1. LaCuSnSeS2 (space group No. 63): r2SCAN field gradient Vzz (S) 2.42 ×10²¹ V/m², field gradient's asymmetry (S) 0.36, quadrupole coupling size (S) 4.06 MHz, highest NQR line (S) 2.07 MHz